DFT results

Within r2SCAN+rVV10, wurtzite-type Al0.75Sc0.25N containing 8.33 at.% substitutional phosphorus on an anion basis (fully relaxed, single Al36Sc12P4N44 SQS) is found to have an effective coordination number (ECN) of Al of 3.8, a d_mean(Al), bond length of 1.909 Å, an effective coordination number (ECN) of Sc of 3.8, a d_mean(Sc), bond length of 2.114 Å, an effective coordination number (ECN) of N of 3.8 and a d_mean(N), bond length of 1.934 Å. Within ωB97M-V/SMD//B3LYP-D4, the Si-O bond-breaking step in the wet etch of Si(CH3)3-OSiH3 (low-k organosilicate glass cluster model) by aqueous F⁻ with NH4⁺ (associative mechanism, 3 additional explicit waters, preformed etchant complex at 1 mol/L) (remark: this method missed its lab check) is found to have a complexation free energy at 25 °C (reactant complex minus separated reactants) of 31.7 kJ mol⁻¹, a G(TS1) − G(separated reactants) for Si–F formation at 25 °C of 80.8 kJ mol⁻¹, a Gibbs free energy of the intermediate (adduct) relative to the separated reactants at 25 °C of 73.6 kJ mol⁻¹, a Gibbs free energy of TS2 (Si–O bond cleavage) relative to the separated reactants at 25 °C of 74.0 kJ mol⁻¹ and a ΔG of the product complex vs. separated reactants (25 °C) of 47.0 kJ mol⁻¹. Within r2SCAN+rVV10 with HSE06 band edges, a Si_As center in α-arsenic selenide (at the 4e position coordinated by 3 Se atoms, mean bond length 2.42 Å, optimal growth conditions for incorporation, with Si and As chemical potentials of -1.05 and 0 eV referenced to the pure elements) (remark: not checked against measurements) is found to have a formation energy (charge +1, Fermi level at VBM) of 0.28 eV, a formation energy (charge 0, Fermi level at VBM) of 1.41 eV, a formation energy (charge -1, Fermi level at VBM) of 2.61 eV and a formation energy for EF in the middle of the band gap of 1.27 eV. Within r2SCAN+rVV10 on r2SCAN geometries, an extra Mg atom in hydrogenated amorphous silicon nitride (SiN:H) with 20% H (charge 0, mean over cells' lowest sites) (remark: not checked against measurements; the glass is a bond-switching model; the guest binds to a flaw of the glass in some cells) is found to have a dissolution energy relative to bulk Mg of -1.03 eV and a solution energy (atomic Mg reference) of -2.84 eV. Within r2SCAN+rVV10, Zr in place of Hf at the 180° domain wall on (100) in polar orthorhombic (Pca21) HfO2 (with the tetragonal pattern kept and the polar layers in register, charge 0, defect at (0, 0, 0) of the non-polar parent's cell, one defect per 51 Å² of wall) (remark: not checked against measurements; the fixed cell favours places midway through a step) is found to have a domain-wall binding energy of the defect (positive = bound) of 0.008 eV. Within ωB97M-V//ωB97X-D3(BJ), the gas-phase dissociation GaH2(NEt2)⁺ → GaH2 + NEt2⁺ (rearranged) (remark: not checked against measurements) is found to have a dissociation energy (T = 0 K) of 0.75 eV. Within r2SCAN meta-GGA, an O atom (bonded to 3 In and 2 Zn; to 3 In and 1 Zn without the defect; 3.13 Å from the defect) at an O vacancy (charge +2; the missing O was bonded to 2 In and 2 Zn; nearest metals In at 2.1 Å, Zn at 2.6 Å, Zn at 2.6 Å, In at 2.7 Å and Zn at 3.2 Å) in indium zinc oxide (amorphous, 1 In per 3 Zn) (remark: such values missed their lab check; a learned potential made the glass; includes a lasting rearrangement of the glass; the sign means little, as η is near 1) is found to have a nuclear quadrupole coupling constant C_Q of ¹⁷O of -3.15 MHz and a quadrupolar asymmetry of 0.93. Within B3LYP-D4/C-PCM with 12 explicit outer waters, [Bi(NH3)(H2O)7]³⁺(aq) (dodecahedral, S = 0) is found to have an avg. d(Bi–NH3) of 2.436 Å, a ⟨r(Bi–OH2)⟩ of 2.579 Å, a number of H-bonds donated by the solute to the outer waters of 14 and a number of hydrogen bonds donated to the solute by outer-shell water molecules of 4. A Mn_i center in m-zirconium dioxide was studied in DD-RSH-CAM, where its Mn–O nearest-neighbour bond length for charge +5 equals 1.80 Å, its Mn–O nearest-neighbour bond length for charge +3 equals 1.84 Å, its Mn–O nearest-neighbour bond length for charge +2 equals 1.89 Å, its Mn–O nearest-neighbour bond length for charge +1 equals 2.02 Å, its Mn–O nearest-neighbour bond length for charge 0 equals 2.03 Å and its Mn–O nearest-neighbour bond length for charge -1 equals 2.03 Å. the gas-phase dissociative electron attachment e⁻ + GePhCl3 → GePhCl2 + Cl⁻ was studied in r2SCAN-D4//ωB97X-D3(BJ) (remark: not checked against measurements), where its thermochemical threshold at 0 K equals 0.31 eV. An O atom (bonded to 2 In, 1 Ga and 1 Zn; 3.16 Å from the defect) at interstitial H (charge +1; as a hydroxyl; nearest metals Zn at 2.4 Å, In at 2.6 Å, Ga at 2.7 Å, In at 3.1 Å and In at 3.1 Å) in amorphous indium gallium zinc oxide with an atomic ratio of In:Ga:Zn = 3:1:1 was studied in HSE06 on r2SCAN geometries (remark: such values missed their lab check; a learned potential made the glass), where its nuclear quadrupole coupling constant C_Q of ¹⁷O equals -2.66 MHz. Within LAK, α-nickel diarsenide (r2SCAN-relaxed structure, a < b < c) is found to have an areal ballistic conductance for transport normal to the (111) plane of 0.104 ×10¹⁵ S/m². Within PBEsol ΔSCF on r2SCAN+rVV10 geometries, a C atom (in C2H6In; bonded to 3 H and In; one of 2 alike) of reacted InMe3 (split into C2H6In (on O) and CH3 (on Si)) on amorphous SiO2 with 4.1 Si-CH3 groups/nm² (adsorption density 0.69 nm⁻²) (remark: its lab check passed, but had no case like this; one small patch, and a learned potential made the glass; other products may be lower) is found to have a BE(C 1s) relative to E_vac of the surface prior to adsorption (single-line experimental calibration) of 289.28 eV. a freestanding (101)-oriented monoclinic HfO2 (P21/c) thin film with a thickness of 5 cation layers (clean surface) was studied in r2SCAN+rVV10 (remark: not checked against measurements), where its mean cation–anion bond length in cation layer 1 (numbered from the higher-vacuum-level side) equals 2.028 Å, its mean cation–anion bond length in cation layer 2 (numbered from the higher-vacuum-level side) equals 2.070 Å, its mean cation–anion bond length in cation layer 3 (numbered from the higher-vacuum-level side) equals 2.135 Å, its mean cation–anion bond length in cation layer 4 (numbered from the higher-vacuum-level side) equals 2.099 Å and its mean cation–anion bond length in cation layer 5 (numbered from the higher-vacuum-level side) equals 2.023 Å. Within r2SCAN+rVV10, the reaction Si-O + H2 → Si-H + H-O of one molecule with one Si-O bond in a-SiO2 with OH:Si = 1:6 (Si36O75H6 cell) (for one 1.63 Å Si–O bond selected for low product energy, attacked Si coordinated by 4 O, leaving O by 2 Si, Si–O–Si angle 125°) (remark: barely checked against measurements; the glass is a bond-switching model; probably about 0.2 eV too low, to judge by coupled cluster on molecules) is found to have a reaction barrier measured from the free molecule and the empty glass of 2.51 eV and an ETS − E(lowest state of the molecule beside the bond) of 2.33 eV. O interstitial at the asymmetric Σ27 (1 -4 1)/(-11 -4 5) grain boundary in bcc Mo (θ = 35.4°) (MLIP stability rank 83/87 (rank 1 most stable), solute coverage 0.79 atoms/nm²) was studied in LAK + Landauer transport (remark: the same calculation in r2SCAN missed its lab check on pure metals' clean boundaries; it moved off that site as it relaxed), where its increase in resistance-area product over the clean boundary equals 0.049 fΩ m², its resistance–area product (RA) equals 1.04 fΩ m², its R̄ (incident from (1 -4 1) grain) equals 55.5 %, its R̄ (incident from (-11 -4 5) grain) equals 54.7 % and its Landauer conductance per unit cross-sectional area equals 0.5275 ×10¹⁵ S/m².